Cu1 Ir1 Mo1 W1 [F222, orthorhombic] was studied in LDA (remark: doubtful: it includes the strain energy of another functional's geometry), where its formation energy referenced to the I4/mmm phases of W2IrCu and Mo2IrCu equals -4.721 meV/atom.